Calculated properties

Q: What does PET-OMAD-S (machine-learned potential) give for the (11-20) surface of In2AlAs2Sb [P3m1] (4.3 Å film)?
A: The specific surface energy is 0.44 J m-2.

Task: estimate the PET-MAD-S 1.6 (machine-learned potential) result for a (11-20)-oriented surface of PbSnSTe [R3m, No. 160] (8.6-Å-thick slab).
Answer: specific surface energy 0.18 J m-2

Q: What does DFT (r2SCAN) give for a (100)-oriented surface of TiW2 [C2/m, No. 12] (11.8-Å-thick slab) (remark: doubtful: it includes the strain energy of another functional's geometry)?
A: The specific surface energy is 3.13 J m-2.

Task: estimate the PET-OMat-S (machine-learned potential) result for a (11-20)-oriented surface of SrZrBi2 [R-3m, No. 166] (8.6-Å-thick slab).
Answer: specific surface energy 0.55 J m-2